Simulation summary

Within PBE0-D3(BJ)//ωB97X-D3(BJ), the gas-phase electron-impact dissociative ionization e + GeO(OH)2 → Ge(OH)2⁺ + O + 2e (remark: not checked against measurements) is found to have a thermodynamic threshold energy at 0 K of 12.97 eV.
Within B2GP-PLYP-D3(BJ)//ωB97X-D3(BJ), the GeH3⁺ + GeCl3 + 2e⁻ fragmentation channel of gas-phase Ge(GeH3)Cl3 under electron impact (remark: not checked against measurements) is found to have a thermodynamic threshold energy at 0 K of 10.86 eV.
Within ωB97M-V//ωB97X-D3(BJ), gas-phase negative ion formation via e⁻ + CoHCl2 → CoCl2⁻ + H (remark: not checked against measurements) is found to have a thermodynamic threshold energy at 0 K of -1.45 eV.
the gas-phase ion-pair formation e⁻ + Hf(NMe2)2(OH) → Hf(NMe2)(OH)⁺ + NMe2⁻ + e⁻ was studied in PBE0-D3(BJ)//ωB97X-D3(BJ) (remark: not checked against measurements), where its thermodynamic threshold energy at 0 K equals 9.27 eV.
the gas-phase dissociative ionization e⁻ + GeMe3(OAc) → GeMe3⁺ + OAc + 2 e⁻ was studied in PBE0-D3(BJ)//ωB97X-D3(BJ) (remark: not checked against measurements), where its thermodynamic threshold energy at 0 K equals 10.48 eV.
Within PBE0-D3(BJ)//ωB97X-D3(BJ), the gas-phase dissociative electron attachment e⁻ + TaBr4 → TaBr3 + Br⁻ (remark: not checked against measurements; a ground state's spin is unsure) is found to have a thermodynamic threshold energy at 0 K of 0.58 eV.
the gas-phase dissociative ionization e⁻ + InMe2(nBu) → InMe2⁺ + nBu + 2 e⁻ was studied in ωB97M-V//ωB97X-D3(BJ) (remark: not checked against measurements), where its thermodynamic threshold energy at 0 K equals 8.39 eV.
Within r²SCAN-D4//ωB97X-D3(BJ), the gas-phase dissociative electron attachment e⁻ + AsH(tBu) → AsH⁻ + tBu (remark: not checked against measurements) is found to have a thermodynamic threshold energy at 0 K of 0.97 eV.
the gas-phase dissociative electron attachment e⁻ + InMe3(NCMe) → InMe3⁻ + MeCN (NCMe: acetonitrile) was studied in ωB97M-V//ωB97X-D3(BJ) (remark: not checked against measurements), where its thermodynamic threshold energy at 0 K equals 0.25 eV.
the gas-phase dissociative electron attachment e⁻ + MeOCH2CH2OMe → CH3OCH2CH2 + OCH3⁻ (parent molecule: 1,2-dimethoxyethane) was studied in r²SCAN-D4//ωB97X-D3(BJ) (remark: not checked against measurements), where its thermodynamic threshold energy at 0 K equals 1.79 eV.
Within ωB97M-V//ωB97X-D3(BJ), the gas-phase ion-pair formation e⁻ + GeH2Me → GeHMe⁺ + H⁻ + e⁻ (remark: not checked against measurements) is found to have a thermodynamic threshold energy at 0 K of 9.89 eV.
the gas-phase dissociative ionization e⁻ + MoO2Cl2(NMe3) → MoOCl2(NMe3)⁺ + O + 2 e⁻ was studied in B2GP-PLYP-D3(BJ)//ωB97X-D3(BJ) (remark: not checked against measurements), where its thermodynamic threshold energy at 0 K equals 12.81 eV.